DFT results

Formula & Symmetry & Method & Calculated smallest direct gap [eV] \\
\hline
Pb2CaSrTeS3 & Pm, no. 6 & LC-ωPBE & 6.451 \\